Computed values

When Co at an interstitial site in bixbyite dysprosium sesquioxide is calculated with r2SCAN with HSE06 band edges (remark: a lower state may be missing), the ZPL of the conduction-band-to-defect transition (initial charge state +2) is 2.92 eV, the d$_{FC}$ (electron capture, initial charge state +2) is 1.58 eV and the free-to-bound emission linewidth at room temperature (electron capture in charge state +2) is 0.75 eV.

We ran r²SCAN on a substitutional Se impurity at the O site in β-gallium sesquioxide in C2/m (4-fold Ga-coordinated O site, mean distance 2.01 Å, total magnetic moment 0 μB for q = +4 and 1 μB for q = +3, metastable configuration for q = +3) (remark: it has rearranged away from the named sites; one charge is never the lowest (negative U); an unsure charge correction; the host also self-traps holes; such barriers missed their lab check, and real ones can be far lower) and found that its classical hole capture barrier at charge +3 from the configuration coordinate diagram is 0.05 eV.

We ran harmonic transition-state theory on optB88-vdW//rev-vdW-DF2 on the reaction H2* → 2 H* on Al/Ni-terminated NiAl(110) precovered with 14.9 H per nm² (0.94 nm² cell) (remark: the same calculation in rev-vdW-DF2 missed its lab check on clean surfaces' barriers; the layer rearranges into a higher form than its reference, and a lower one may exist; DFT didn't follow the whole path) and found that its log10(k$_{rev}$/s⁻¹) at 300 °C, per site at unit coverages is 9.1.

We ran HSE on Au on Ge's site in rutile GeO2 in P42/mnm (net spin 1 μB at charge 0 and 2 μB at charge -1) and found that its configuration coordinate displacement ΔQ for the 0/-1 transition is 1.26 amu^½ Å and its largest atomic displacement between the 0 and -1 charge states is 0.11 Å.

We ran rev-vdW-DF2 on a bilayer of PtSSe (S-Pt-Se from the bottom) on HfS2 in AbC AbC stacking (sites lettered from the bottom, anions in capitals, strained to a common lattice) (remark: not checked against measurements) and found that its valence band edge E$_{v}$ relative to the vacuum above the top surface is -5.541 eV and its conduction-band minimum (CBM) measured from the upper-surface vacuum level is -4.795 eV.

When gallium monophosphide in P6$_{3}$mc (B4 structure, tensile axis ∥ [0001], uniaxial stress state) is calculated with r²SCAN, the min. phonon freq. (12.5% tensile strain, small-supercell q-points, excl. Γ acoustic modes, imaginary if < 0) is 2.03 THz.

We ran transition-state theory on RPBE with r2SCAN+rVV10's prefactor on an isolated copper adatom on the (111) surface of gold subjected to 1.5% tensile biaxial strain (remark: not checked against measurements; only a scale, as the barrier is under 3 kT) and found that its Γ$_{hop}$ per path in the easiest direction at 100 °C is 1.5e+11 s⁻¹, its Γ$_{hop}$ per path in the easiest direction at 250 °C is 3.4e+11 s⁻¹ and its Γ$_{hop}$ per path in the easiest direction at 400 °C is 5.5e+11 s⁻¹.

When a Zn atom (bonded to 4 O; 3.93 Å from the defect) at an O vacancy with one H 2.2 Å away (charge -1; as H on metal; the missing O was bonded to 1 In and 3 Zn; the metals nearest to the vacant site are Zn at 1.5 Å, In at 1.9 Å, Zn at 2.4 Å, Zn at 2.5 Å and Zn at 3.7 Å) in amorphous mixed oxide of indium, gallium and zinc in the atomic proportions 2:1:2 is calculated with HSE06 on r2SCAN geometries (remark: such values missed their lab check; a learned potential made the glass; metals trap two of the electrons, and in HSE06 such forms are almost never as stable as charge +1), the ⁶⁷Zn C_Q is 14.4 MHz.

We ran r²SCAN on a Ga atom (bonded to 4 O; 3.94 Å from the defect) at an O vacancy with one H 3.5 Å away (charge -1; as H on metal; the missing O was bonded to 1 In and 2 Ga; the metals nearest to the vacant site are In at 1.5 Å, Ga at 1.7 Å, In at 2.6 Å, Ga at 2.9 Å and Ga at 3.2 Å) in amorphous In-Ga-Zn oxide (In:Ga:Zn = 1:2:1) (remark: not checked against measurements; a learned potential made the glass; metals trap two of the electrons, and in HSE06 such forms are almost never as stable as charge +1; without the cell's charged background, about 0.2 eV higher per unit of positive charge; with the core hole its sign may differ) and found that its initial-state gallium 1s core-electron binding energy minus its mean value in the film without defects is -0.14 eV and its defect-induced initial-state shift in the Ga 1s binding energy of the same atom is 0.09 eV.

We ran ωB97M-V//ωB97X-D3(BJ) on the gas-phase reaction Ru(EtCp)(dmpd) + Si(NH2)4 → Ru(dmpd)(NH2) + Si(NH2)3(cyclo[C(CH2CH3)CHCHCHCH]) (second reactant: a molecular model of an amino group; surface modeled: silicon nitride; dmpd: 2,4-dimethylpentadienyl) (remark: another of the model's groups binds in the highest saddle, which may lie too low) and found that its Eckart transmission coefficient for the highest-energy transition state at 100 °C is 1, its Eckart transmission coefficient for the highest-energy transition state at 200 °C is 1, its Eckart transmission coefficient for the highest-energy transition state at 300 °C is 1 and its Eckart transmission coefficient for the highest-energy transition state at 400 °C is 1.

We ran HSE on interstitial H in amorphous In-Sn oxide (In:Sn = 5:1) (mean over sites, Fermi level at the conduction band minimum, against ½H2) (remark: a learned potential made the glass; not checked against measurements; some of its traps are shallow in r2SCAN, and may ionise in a larger cell) and found that its formation energy in charge state -1 is 1.05 eV.

We ran HSE06 ΔSCF on r2SCAN+rVV10 geometries on a surface Ga atom (bonded to 2 As, and to O of the adsorbate; 0.8 Å below the adsorbate-free surface's top heavy atom) beside adsorbed atomic O on bare, unpassivated (110) In$_{0.5}$Ga$_{0.5}$As (at a coverage of 0.69/nm²) (remark: its lab check passed, but had no case like this; the alloy is an ordered stand-in; a bond of the surface opens) and found that its Ga 2p3/2 relative binding energy (substrate line set to zero) is 0.31 eV.

We ran r²SCAN on the Ga–Ga complex (Ga$_{\mathrm{Si}}$–Ga$_{\mathrm{Si}}$) in diamond cubic elemental silicon in Fd$\bar{3}$m (total magnetic moment 1 μB for q = -1 and 0 μB for q = -2) (remark: the pair isn't bound at some charges; such values missed their lab check) and found that its relaxation energy in charge state -1, from the equilibrium geometry of charge state -2 is 0.16 eV, its HR factor, q = -1, starting at the q = -2 geometry is 6.7, its effective phonon energy at charge -1, -1/-2 configuration coordinate is 23 meV, its relaxation energy in charge state -2, from the equilibrium geometry of charge state -1 is 0.19 eV, its HR factor, q = -2, starting at the q = -1 geometry is 6.6 and its effective phonon energy at charge -2, -1/-2 configuration coordinate is 28 meV.

We ran r2SCAN+rVV10 on a parallel-plate capacitor of wurtzite-type AlN(0001) with both Pt(111) plates grounded (8 cation planes thick, fcc Pt strained to fit the film, abrupt single-domain model, with 1/3 N removed for each outermost cation at its top interface, polarized away from the top interface, at the interface that the polarization points toward) (remark: not checked against measurements; an electrode reconstructed) and found that its height of the first electrode layer above the film's outermost cations is 2.37 Å, its Δz$_{buckling}$ (first electrode layer) is 0.07 Å, its σ$_{Bader}$ (electrode half next to the interface) is -6.90 e/nm², its average Bader charge of the film's outermost N atoms is -2.36 e and its maximum height of the film's N atoms above its outermost cation plane is -0.58 Å.

We ran r2SCAN-D4/SMD//B3LYP-D4 on the Si-Si oxidation step for Si in HCl/H$_{2}$O$_{2}$/H2O solution (cluster model: SiH(SiH$_{3}$)$_{2}$-SiH$_{3}$) (+3 explicit H2O, [preassociated etchant] = 1 M, one-step oxidation) (remark: this method missed its lab check; another saddle is lower in this method) and found that its log10 of the per-bond transition state theory rate in s⁻¹ at 25 °C with 1 M preformed etchant complex is -4.0.

When a freestanding ZrO$_{2}$ membrane with (001) faces and 6 cation layers, derived from the monoclinic P21/c polymorph (p(2×1), clean surfaces, 1 Sr on Zr sites plus 1 O vacancy per 54 Å², dopants one cation layer below the surface) is calculated with r2SCAN+rVV10 (remark: not checked against measurements), the mean bond-vector displacement upon doping in cation plane 1 from the face nearest the dopants is 0.47 Å, the mean bond-vector displacement upon doping in cation plane 2 from the face nearest the dopants is 0.40 Å, the mean bond-vector displacement upon doping in cation plane 3 from the face nearest the dopants is 0.07 Å, the mean bond-vector displacement upon doping in cation plane 4 from the face nearest the dopants is 0.02 Å, the mean bond-vector displacement upon doping in cation plane 5 from the face nearest the dopants is 0.01 Å and the mean bond-vector displacement upon doping in cation plane 6 from the face nearest the dopants is 0.01 Å.

We ran r2SCAN + Landauer transport on S segregated to the Σ3 (111)[1$\bar{1}$0] symmetric tilt GB in body-centred cubic W (interstitial solute, 1.44×10¹⁴ atoms/cm²) (remark: this method missed its lab check on pure metals' clean boundaries; may not be converged) and found that its solute-induced increase in specific grain boundary resistance is -0.23 fΩ m², its resistance–area product (RA) is 1.24 fΩ m², its ⟨R⟩, average electron reflection probability is 51.2 % and its area-normalized Landauer conductance is 0.4128 ×10¹⁵ S/m².

When Al substitution for Ru at the coincidence-lattice interface between RuAl(110) and O-terminated α-quartz SiO$_{2}$(0001) (1 antisite/1.26 nm², 10:6 surface-cell match, twist angle 0°, strain in SiO$_{2}$ of 1.1% and -1%) is calculated with r²SCAN (remark: not checked against measurements; an idealized interface, with no sites tried inside the SiO2; the partner has distorted; the host has moments that may be an artifact; the interface was relaxed in a higher electronic state), the segregation energy at the most stable site, relative to a substitutional site in bulk RuAl (negative = favorable segregation) is -2.06 eV.

When a substitutional Mg impurity at the Si site in 3C-carborundum in F$\bar{4}$3m (3C polytype, charge -1, spin 1/2, about C3v symmetry, nucleus: Si with 4 C at 1.82 to 1.90 Å, 3.78 Å from the atom with the most spin, mean of 6 alike) is calculated with r2SCAN on HSE06 geometries, the spin-up minus spin-down electron count in the atom's Voronoi cell is -0.001 electrons.

When a substitutional Fe impurity at the Hf site in hafnium zirconate in Pc (polar orthorhombic phase, Hf and Zr in alternate (001) planes, charge +1, spin 5/2, about C1 symmetry, nucleus: O with 1 Fe at 2.16 Å, 1 Hf at 2.29 Å and 1 Zr at 2.33 Å, 2.16 Å from the atom with the most spin) is calculated with HSE (remark: a lower, rearranged state exists), the ¹⁷O A-tensor eigenvalue of smallest magnitude is 0.91 MHz, the oxygen-17 hyperfine interaction tensor eigenvalue with the middle absolute value is 8.73 MHz, the ¹⁷O A-tensor eigenvalue of largest magnitude is -66.9 MHz and the core-polarisation term of the isotropic ¹⁷O HFCC is 23.9 MHz.

We ran rev-vdW-DF2 on the band of the antisymmetric N-H stretch of NH2 bonded to Si (one mode per cell) at the reacting site after the step N-H* + Hf(NEtMe)4 → N-Hf(NEtMe)3* + HNEtMe on β-Si$_{3}$N$_{4}$(0001) with 6.0 NH$_{2}$/nm² and 6.0 NH/nm² (A$_{cell}$ = 1.5 nm²) (remark: not checked against measurements; the product may have lower forms) and found that its I$_{IR}$ per cell (E ⊥ surface) is 0.8 km/mol.

When the reaction Al(CH3)2Cl* → Al(CH3)Cl* + CH3* on Al-terminated γ-TiAl(110) precovered with 3.7 CH3CH(CH3)O per nm² (1.37 nm² cell) is calculated with harmonic transition-state theory on optB88-vdW//rev-vdW-DF2 (remark: the same calculation in rev-vdW-DF2 missed its lab check on clean surfaces' barriers; an adsorbed state may be short-lived; the layer rearranges into a higher form than its reference, and a lower one may exist; the search may have missed a lower arrangement of the layer; no saddle, as the path falls straight to the products; may be too fast, as any rise to the separated fragments isn't counted), the log10(k$_{f}$/s⁻¹) at 200 °C is 6.5, the log10(k$_{f}$/s⁻¹) at 300 °C is 7.1 and the log10(k$_{f}$/s⁻¹) at 400 °C is 7.5.

When BH$_{2}$ on the Ru(0001) surface at a hexafluoroacetylacetonate precoverage of 1.3 nm⁻² (1.59 nm² cell, hfac: hexafluoroacetylacetonate) is calculated with r2SCAN+rVV10//rev-vdW-DF2 (remark: the same calculation in rev-vdW-DF2 missed its lab check on clean surfaces; the clean surface's cell may differ in width), the ΔE$_{ads}$ relative to the clean surface (positive = weaker adsorption) is -0.05 eV.

When GeTe in R3m (polar rhombohedral structure, in compression along [10-10], other stresses relaxed) is calculated with r²SCAN (remark: past the first instability in r2SCAN), the strain energy at 10% compressive strain is 56.1 meV atom⁻¹, the strain energy at 12% compressive strain is 76.6 meV atom⁻¹, the strain energy at 14% compressive strain is 100.3 meV atom⁻¹, the strain energy at 16% compressive strain is 128.5 meV atom⁻¹, the strain energy at 18% compressive strain is 161.5 meV atom⁻¹ and the strain energy at 19% compressive strain is 179.5 meV atom⁻¹.

We ran HSE06 on r2SCAN geometries on a Ga atom (bonded to 4 O; 3.45 Å from the defect) at interstitial H (charge -1; as H on metal; nearest metals In at 1.8 Å, In at 1.8 Å, Ga at 3.0 Å, Ga at 3.1 Å and In at 3.3 Å) in a-InGaO (In:Ga = 2:1) (remark: such values missed their lab check; a learned potential made the glass; usually not the lowest form at this charge) and found that its C_Q (e²qQ/h) of ⁷¹Ga is -15.0 MHz.

When the recoil ejection of HfCl2 from the surface of rearranged form of bare monoclinic HfO2(001), then modified (O replaced by 2 Cl: 2.8 per nm²) (kick along the outward normal to the group HfCl2 as a whole with ligands that it shared with its neighbours, which has 3 Hf-O and 2 Cl-Hf bonds to the surface and whose Hf lies 2.27 Å below the highest atom, 1.06 nm² cell at 0 K, one trajectory after a recoil of 11.56 eV, the departing fragment being the kicked atoms with any ligands that hung on them, less any that have broken away) is calculated with r2SCAN molecular dynamics (remark: may be off, as the trajectory didn't conserve energy well), the normal kinetic energy of the departing fragment at 245.04 fs is 0.67 eV and the normal kinetic energy of the departing fragment at 317.03 fs is 0.54 eV.

We ran ωB97M-V//ωB97X-D3(BJ) on the ligand redistribution Mo(CH$_{3}$)$_{3}$Cl$_{2}$(g) + Al(CH$_{3}$)$_{3}$(g) → Mo(CH$_{3}$)$_{4}$Cl(g) + Al(CH$_{3}$)$_{2}$Cl(g) (remark: not checked against measurements; a lower saddle may exist) and found that its enthalpic barrier at 298 K from infinitely separated reactants along the doublet reaction path is -13.0 kJ/mol.

We ran LAK on r2SCAN geometries on a Zn atom (bonded to 4 O; to 3 O without the defect; 3.88 Å from the defect) at an O vacancy with one H 2.9 Å away (charge -1; as H on metal; the missing O was bonded to 1 Ga and 2 Zn; the metals nearest to the vacant site are Ga at 1.5 Å, Zn at 1.7 Å, Zn at 1.8 Å, Zn at 2.7 Å and Ga at 3.3 Å) in amorphous mixed oxide of indium, gallium and zinc in the atomic proportions 1:3:6 (remark: such values missed their lab check; a learned potential made the glass; metals trap two of the electrons, and in HSE06 such forms are almost never as stable as charge +1) and found that its ⁶⁷Zn C_Q is 27.9 MHz.

When the reaction HI* → H* + I* on Mo(110) precovered with 2.3 (Cp) per nm² (lateral cell area: 1.75 nm²) is calculated with optB88-vdW//rev-vdW-DF2 (remark: the same calculation in rev-vdW-DF2 missed its lab check on clean surfaces' barriers; any barrier to entering the layer is left out; the saddle is mainly another motion than the bond's breaking), the E$_{a}$,app (from the gas-phase reactant) is -0.87 eV.

When a substitutional La impurity at the Sb site in stibnite diantimony trisulfide in Pnma (at the 4c position, 6 × S at ⟨d⟩ = 2.84 Å) is calculated with DD-RSH-CAM (remark: this charge state isn't settled), the nearest-neighbor La-S distance (charge state +2) is 2.85 Å, the off-center distance of the La dopant, charge state +2 is 0.75 Å, the nearest-neighbor La-S distance (charge state 0) is 2.88 Å, the off-center distance of the La dopant, charge state 0 is 0.54 Å, the nearest-neighbor La-S distance (charge state -2) is 2.87 Å and the off-center distance of the La dopant, charge state -2 is 0.59 Å.

We ran rev-vdW-DF2//r2SCAN+rVV10 on the reaction Sb(CH3)3(g) → Sb(CH3)2* + CH3* (dissociative adsorption; Sb(CH3)2 goes to the Ga atom and CH3 to the As atom) at two bonded surface atoms (bare Ga and bare As) on clean GaAs(111)A-2×2 (1.66 nm² cell) (remark: r2SCAN+rVV10 missed its lab check on barriers; a structure isn't fully relaxed) and found that its ΔE‡ (from the adsorbed state) is 2.33 eV, its transition state energy with respect to the isolated reactants is 1.69 eV and its backward reaction barrier is 1.74 eV.

When the reaction SiH3CH3* → CH3* + SiH3* on Si-terminated CoSi2(111) precovered with 5.4 CH3 per nm² (lateral cell area: 1.12 nm²) is calculated with harmonic transition-state theory on rev-vdW-DF2 (remark: this method missed its lab check on clean surfaces' barriers; the surface itself rearranges), the log10(k$_{f}$/s⁻¹) at 200 °C is -7.7, the log10(k$_{f}$/s⁻¹) at 300 °C is -4.5, the log10(k$_{f}$/s⁻¹) at 400 °C is -2.1 and the log10 of the reactive sticking coefficient at 300 °C, neglecting site blocking by the layer is -16.7.